The (001) surface of BaCuSn2 (Cmcm) (4.6 Å film) was studied in r2SCAN, where its E_surf equals 0.69 J m-2.
A (100) slab of Ni2CaO5 (Pmmn) (7.2 Å film) was studied in HSE06 (remark: doubtful: it includes the strain energy of another functional's geometry), where its E_surf equals 0.74 J m-2.
ZnMgSr4Sb4 (Cm) was studied in PET-MAD-S 1.6+D3(BJ) (machine-learned potential), where its G_VRH equals 22.25 GPa, its modulus of elasticity (Hill average) equals 54.97 GPa, its highest zone-center phonon frequency of the computed cell equals 270.8 cm^-1, its ΔE_mix vs. Cmc21 Sr2MgSb2 and Cmc21 Sr2ZnSb2 equals 2.883 meV per atom, its Voigt-Reuss-Hill Poisson ratio ν_VRH equals 0.235 and its isotropic aggregate VP equals 3.670 km s⁻¹.
Sc2CuGa2 (P4/mbm) was studied in MS1, where its DOS within ~0.2 eV of EF equals 0.597 states/eV per atom.
Within HSE06, neutral Va_Ga (next to 6 Cu, 7 Ga and 1 Sc) in Ga7Cu5Sc (C2) (26-atom cell) is found to have a DOS within ~0.4 eV of EF of 0.239 states/eV per atom.
IrCs4S4 (C2/m) was studied in r2SCAN (remark: not the ground state), where its aggregate shear-wave velocity VS equals 1.296 km s⁻¹ and its Debye characteristic temperature from elastic data equals 130.7 K.
Ca_La in AlZnLa3S7 (P6_3) (1 in 12) was studied in PBEsol, where its substitution energy E_sub equals 2.34 eV.
A (10-10) film of Sc2Co3Al (about 9 Å thick (on the ordered crystal's own axes)) was studied in r2SCAN (remark: doubtful), where its work function φ equals 3.51 eV.
NiPdY4 (C2/c) was studied in r2SCAN, where its mean atomic volume equals 25.6 Å³ per atom.
Neutral Zr_Pd (site 5 of 5) in AuPd14Zr (P4/mmm) (32-atom cell, from the pure elements) was studied in r2SCAN+rVV10, where its formation energy E_f equals -3.00 eV.
Within LDA, Cu_Ag in Ag3NaS2 (Fd-3m) (1 in 12) is found to have a calculated largest gap near EF of 0.748 eV and a calculated gap between the highest occupied and lowest unoccupied levels of 0.748 eV.
Sr6RhSb2 (P-62m) was studied in PET-OMAD-S (machine-learned potential) (remark: without LO-TO splitting), where its highest-frequency Γ mode without LO–TO splitting equals 152 cm^-1.
The (010) surface of FeSbSe (P21/c) (12.1 Å film) was studied in HSE06, where its conduction band minimum below the vacuum level equals 4.33 eV.
Neutral Hf_i in Hf2CSi (P6_3/mmc) (32-atom cell) was studied in HSE06, where its DOS within ~0.4 eV of EF equals 0.318 states/eV per atom.
Within B3PW91, neutral Ne_i in PtSe (P4_2/m) (32-atom cell) is found to have a calculated largest gap near EF of 1.149 eV and a calculated gap between the highest occupied and lowest unoccupied levels of 1.149 eV.
Br_Cl in rhombohedral YOCl (1 in 8) was studied in r2SCAN+D3(BJ)-ATM, where its calculated largest gap near EF equals 4.696 eV and its calculated gap between the highest occupied and lowest unoccupied levels equals 4.696 eV.